{"compound": "SiH2(ads) → SiH(ads) + H(ads) on the Ru(10-11) surface", "method": "rev-vdW-DF2", "remark": "not checked against measurements", "reaction energy (each species adsorbed separately) [eV]": -0.87}
{"compound": "Mo (110), bare", "system": "reaction Mo(cht)(CO)3 → Mo(cht)(CO)2* + CO* (Mo(cht)(CO)3 = tricarbonyl(cycloheptatriene)molybdenum) at a full inhibitor layer of butanethiol (bound by BuSH → C4H9S* + ½ H2; 5.9 per nm²), less one molecule per cell,, slab cell with a surface area of 1.54 nm²", "method": "rev-vdW-DF2//r2SCAN+rVV10", "remark": "not checked against measurements; a spectator ligand has slipped on or left its metal; other bonds change too; the inhibitors move aside, over an unknown barrier", "reaction energy (from the separated reactants to the adsorbed products) [eV]": -0.10}